DFT results

| Formula | Symmetry | Case | Functional | Remark | Substitution energy [eV] |
|---|---|---|---|---|---|
| B2 YbZn | Pm-3m | Au_{Zn}, 1 out of 16 | DFT-HSE06 | - | -1.06 |
| magnesium vanadium oxide Mg3V2O8 | Cmce | Hf_{V}, 1 out of 4 | DFT-r2SCAN | doubtful | 0.53 |
| molybdenum nitride MoN | P3m1 | Co_{Mo}, 1 out of 18 | DFT-HSE06 | doubtful: it includes the strain energy of another functional's geometry | 0.54 |
| Ta2W2Ru | I4/mmm | Fe substituting for Ru, 1 in 5 | DFT-r2SCAN | - | 0.49 |
| NbS3-I | P-1 | Mo substituting for Nb (site 1 of 2), 1 in 8 | vdW-DF-cx | doubtful: it includes the strain energy of another functional's geometry | 1.64 |
| TaNbRu4Rh2 | P4/mmm | Ti substituting for Nb, 1 in 4 | r2SCAN+rVV10 | doubtful: it includes the strain energy of another functional's geometry | -0.31 |
| SnSb2Te4 | R-3m | Pb_{Sn}, 1 out of 4 | DFT-HSE06 | doubtful: it includes the strain energy of another functional's geometry | -0.31 |
| Y2Cr2CSi2 | C2/m | Ge_{Si}, 1 out of 8 | DFT-r2SCAN | - | 0.08 |
| Ba3MgAg2 | P4/mmm | Cu substituting for Ag, 1 in 8 | DFT-HSE06 | - | 0.57 |
| strontium palladium antimonide SrPdSb | I4_1md | Na_{Sr}, 1 out of 10 | DFT-r2SCAN | - | 1.98 |
| ordered Mg2PdGa0.5Al0.5 | P-6m2 | Au_{Pd} (next to 3 Al and 8 Mg), 1 out of 8 | DFT-HSE06 | doubtful | 0.58 |
| gamma-InSe | - | Y_{In} (site 1 of 2), 1 out of 14 | rVV10 | - | -1.86 |
| intermetallic WFe4Zn | F-43m | Au_{Fe}, 1 out of 16 | PET-OMat-S (machine-learned potential) | - | 1.50 |
| ordered TaAs0.4P0.6 | P-6m2 | Ge_{As}, 1 out of 6 | PET-OMat-S (machine-learned potential) | - | 0.92 |
| ordered Ta0.5Nb1.5O5 | P1 | S_{O} (site 2 of 10), 1 out of 20 | DFT-PBEsol | doubtful: it relaxed to a cell whose proportions differ from the given one's by over 8% | 3.79 |
| ordered Rb1.5Na0.5WO4 | P-3m1 | Mo_{W}, 1 out of 6 | DFT-r2SCAN | doubtful: two programs disagree under PBEsol | 0.61 |
| In2AlP3 | C2221 | Hg substituting for In (site 1 of 2), 1 in 8 | DFT-PBEsol | - | 1.40 |
| Heusler LiNi2Ge | Fm-3m | Cu substituting for Ni, 1 in 16 | r2SCAN-L | doubtful: it includes the strain energy of another functional's geometry | 0.40 |
| zirconium titanium tin sulfide ZrTi2SnS8 | P2/m | Ga_{Sn}, 1 out of 4 | rVV10 | - | 0.08 |
| LaSc5Al4 | P4/mmm | Y substituting for La, 1 in 4 | DFT-PBEsol | - | 0.04 |
| SrSnO3 | Imma | Fe substituting for Sn, 1 in 6 | DFT-PBEsol | - | 2.18 |
| NbMo3S2Se6 | P-6m2 | Te_{Se} (site 3 of 3), 1 out of 18 | HSE06+D3(BJ) | - | 0.73 |
| L12 FePd3 | Pm-3m | Ag substituting for Fe, 1 in 8 | DFT-PBEsol | - | 0.03 |
| barium calcium tin selenide Ba2CaSnSe4 | P2/m | Bi_{Sn}, 1 out of 4 | r2SCAN+D3(BJ) | doubtful: it includes the strain energy of another functional's geometry | 1.15 |